{"formula": "Sn3Ag", "sg": "R-3m, No. 166", "xc": "PBEsol", "formation energy [eV/atom]": 0.1}